Si2H6(ad) + F(ad) → SiH3SiH2(ad) + HF(ad) on RhSi(011) (MnP prototype, Si termination, b < a < c) | harmonic transition-state theory on r²SCAN+rVV10//rev-vdW-DF2 (remark: the same calculation in rev-vdW-DF2 missed its lab check on barriers; the barrier may be far too high, as the path may not begin at the reactant's lowest pose; probably too high; only an estimate, as no saddle converged) | log10 of the forward rate constant in s⁻¹ (200 °C, per site at unit coverages) 2.0 | log10 of the forward rate constant in s⁻¹ (300 °C, per site at unit coverages) 4.4 | log10 of the forward rate constant in s⁻¹ (400 °C, per site at unit coverages) 6.1
the reaction cyclo[C(CH2CH3)CH2CH2CH2CH]* → cyclo[C(CH2CH3)CH2CH2CHCH]* + H* on Mo(110) | harmonic transition-state theory on RPBE//rev-vdW-DF2 | log10 of the forward rate constant in s⁻¹ (200 °C) 9.3 | log10 of the forward rate constant in s⁻¹ (300 °C) 9.9 | log10 of the forward rate constant in s⁻¹ (400 °C) 10.4 | log10 of the backward rate constant in s⁻¹ (300 °C, per site at unit coverages) 5.5 | log10 of the reaction probability per collision from the gas (300 °C) -8.5
*CH3CHCH3 → *CH3CHCH2 + *H on C54-TiSi2(111) (Si-terminated) | harmonic transition-state theory on RPBE//rev-vdW-DF2 | log10 of the forward rate constant in s⁻¹ (200 °C) -1.4 | log10 of the forward rate constant in s⁻¹ (300 °C) 1.0 | log10 of the forward rate constant in s⁻¹ (400 °C) 2.7 | log10 of the backward rate constant in s⁻¹ (300 °C, per site at unit coverages) 6.4
reaction Ru(Me-amd)2(CO)2* + O* → Ru(CH3NC(CH2)NCH3)(Me-amd)(CO)2* + OH* on Ru(10-11), Me-amd: N,N'-dimethylacetamidinate | harmonic transition-state theory on rev-vdW-DF2 (remark: this method missed its lab check on barriers; the barrier may be too low, as DFT didn't follow the whole path) | log10 of the forward rate constant in s⁻¹ (200 °C, per site at unit coverages) 0.8 | log10 of the forward rate constant in s⁻¹ (300 °C, per site at unit coverages) 2.9 | log10 of the forward rate constant in s⁻¹ (400 °C, per site at unit coverages) 4.4 | log10 of the backward rate constant in s⁻¹ (300 °C, per site at unit coverages) 4.0